| Compound | Symmetry | Case | Theory | Remark | Result | measured |
|---|---|---|---|---|---|---|
| KAgPbSe2 | No. 13 | - | GGA-PBEsol | - | reciprocal of the direction-averaged inverse hole effective mass 0.764 m_0 | - |
| 21R-SiC | R3m | +2.25% shear strain between [1-100] and [11-20] | r²SCAN | - | reciprocal of the direction-averaged inverse hole effective mass 0.651 m_0; ΔE vs. the undeformed cell 3.384 meV per atom; σ_shear 4.666 GPa | unstrained SiC (4H, P63mc): hole mass 1 m_e (300 K) |
| C5FeS5 | No. 15 | under an applied pressure of 2 GPa | rVV10 | - | reciprocal of the direction-averaged inverse hole effective mass 1.740 m_0 | - |
| 3R-AgInO2 | - | under biaxial strain of -2% in the (11-20) plane | r²SCAN | - | reciprocal of the direction-averaged inverse hole effective mass 0.844 m_0; ΔE vs. the undeformed cell 10.40 meV per atom; average in-plane stress (σ_xx + σ_yy)/2 (tensile > 0) -5.538 GPa | - |
| ScNbO4 | No. 115 | - | r²SCAN | - | reciprocal of the direction-averaged inverse hole effective mass 1.300 m_0 | - |
| ordered Mg0.4Cd0.6S | No. 119 | - | r²SCAN | - | reciprocal of the direction-averaged inverse hole effective mass 0.547 m_0 | - |
| CSe | No. 62 | - | r²SCAN+D3(BJ) | doubtful | reciprocal of the direction-averaged inverse hole effective mass 2.130 m_0 | - |
| MgZnPb2P4O16 | No. 12 | - | GGA-PBEsol | - | reciprocal of the direction-averaged inverse hole effective mass 1.940 m_0 | - |
| Rb2SiH6 | No. 225 | under biaxial strain of -2% in the (111) plane | GGA-PBEsol | - | reciprocal of the direction-averaged inverse hole effective mass 1.182 m_0; ΔE vs. the undeformed cell 2.380 meV per atom; average in-plane stress (σ_xx + σ_yy)/2 (tensile > 0) -0.871 GPa | - |
| BaSrTl2I6 | No. 146 | +4.5% uniaxial deformation along [0001], cell otherwise fixed | PBEsol+D3 | doubtful: it relaxed to a cell whose proportions differ from the given one's by over 8% | reciprocal of the direction-averaged inverse hole effective mass 1.077 m_0; ΔE vs. the undeformed cell 2.713 meV per atom; tension-positive uniaxial stress 0.468 GPa | - |
| Ag2ZnGa2S5 | Cm | - | r²SCAN | - | reciprocal of the direction-averaged inverse hole effective mass 0.833 m_0 | - |
| rhombohedral perovskite LaGaO3 | - | - | DFT-LDA | doubtful | reciprocal of the direction-averaged inverse hole effective mass 1.289 m_0 | - |
| HgBr3 | No. 5 | - | DFT-LDA | - | reciprocal of the direction-averaged inverse hole effective mass 1.750 m_0 | - |
| C4H5N3O2 | No. 1 | under an applied pressure of 2 GPa | rVV10 | doubtful: it relaxed to a cell whose proportions differ from the given one's by over 8% | reciprocal of the direction-averaged inverse hole effective mass 1.250 m_0 | - |
| CIP | No. 59 | - | DFT-LDA | - | reciprocal of the direction-averaged inverse hole effective mass 1.814 m_0 | - |
| YGaO3 | No. 99 | - | DFT-LDA | doubtful | reciprocal of the direction-averaged inverse hole effective mass 0.972 m_0 | - |
| Ga5P2AsSb2 | I-4m2 | - | r²SCAN | - | reciprocal of the direction-averaged inverse hole effective mass 0.127 m_0 | - |
| CH4N2S | No. 14 | under an applied pressure of 2 GPa | r²SCAN+D4 | - | reciprocal of the direction-averaged inverse hole effective mass 2.429 m_0 | - |
| ScOF | No. 59 | - | rev-vdW-DF2 | doubtful | reciprocal of the direction-averaged inverse hole effective mass 1.407 m_0 | - |
| CsLaS2 | No. 166 | - | GGA-PBEsol | doubtful | reciprocal of the direction-averaged inverse hole effective mass 0.763 m_0 | - |
| C8H7BrO2 | No. 2 | under biaxial strain of +1% in the (001) plane | rVV10 | doubtful | reciprocal of the direction-averaged inverse hole effective mass 3.086 m_0 | - |
| Br3F | No. 36 | - | rev-vdW-DF2 | - | reciprocal of the direction-averaged inverse hole effective mass 2.228 m_0 | - |
| MoSe2 | No. 187 | under an applied pressure of 1 GPa | GFN1-xTB (tight binding) | doubtful: it relaxed to a cell whose proportions differ from the given one's by over 8% | reciprocal of the direction-averaged inverse hole effective mass 1.523 m_0 | MoSe2 (phase not stated): hole mass 0.67 m_e (monolayer, spin-resolved, lighter of two spin-split valence bands) |
| Cs2AgBiCl6 double perovskite | No. 225 | under biaxial strain of -1.5% in the (001) plane | r²SCAN | - | reciprocal of the direction-averaged inverse hole effective mass 0.403 m_0; ΔE vs. the undeformed cell 2.851 meV per atom; average in-plane stress (σ_xx + σ_yy)/2 (tensile > 0) -0.892 GPa | - |
| Cs3VO4 | Imm2 | - | HLE17 | doubtful | reciprocal of the direction-averaged inverse hole effective mass 6.334 m_0 | - |
| Rb4CuAu3O8 | Cm | at 1 GPa | r²SCAN | doubtful | reciprocal of the direction-averaged inverse hole effective mass 2.304 m_0 | - |
| C22H18N4O6S2 | No. 14 | under uniaxial strain of +1.5% in the [100] direction | DFT-LDA | - | reciprocal of the direction-averaged inverse hole effective mass 5.438 m_0 | - |
| AlAsSiS | P3m1 | -0.5% biaxial strain in the (0001) plane | rMGGAC | - | reciprocal of the direction-averaged inverse hole effective mass 0.641 m_0; optical transition energy (median) 5.719 eV | - |
| Sr4Zr3O10 | I4/mmm | +1% uniaxial strain along [100] | GGA-PBEsol | - | reciprocal of the direction-averaged inverse hole effective mass 1.366 m_0; ΔE vs. the undeformed cell 1.123 meV per atom; tension-positive uniaxial stress 2.637 GPa | - |
| PbZn4Te5 | No. 119 | - | MS0 | - | reciprocal of the direction-averaged inverse hole effective mass 0.266 m_0 | - |
| Zn2Ga2S2Se3 | P-3m1 | - | rev-vdW-DF2 | - | reciprocal of the direction-averaged inverse hole effective mass 0.373 m_0; shear modulus (VRH average) 23.18 GPa; Young's modulus (Voigt–Reuss–Hill average) 58.74 GPa; elastic modulus C11 102.5 GPa; elastic modulus C12 37.51 GPa | - |
| SrLu2HfO6 | No. 148 | under biaxial strain of +2% in the (0001) plane | HSE | doubtful | reciprocal of the direction-averaged inverse hole effective mass 1.578 m_0 | - |